Computed values

Crystal; Symmetry; System; Functional; Result
ordered Cd₀.₄Hg₀.₆S₀.₂Se₀.₂Te₀.₆; Cm; -; r²SCAN; theoretical E_gap 0.00 eV
ZrCoNiSi2; I-4m2; -; GGA-PBEsol; "density of states N(E) averaged over approximately E_F ± 0.2 eV 0.700 states/eV per atom; spin polarization near the Fermi level 11.67 %; largest local magnetic moment (spin contribution) 0.366 Bohr magnetons"
RbClF; I4/mmm; on the lattice of KClF; PBEsol+D3(BJ); theoretical E_g^dir 2.913 eV
hafnium germanate (HfGeO₄); I4₁/a; -; SevenNet-l3i5 (machine-learned potential); E_f -2.60 eV/atom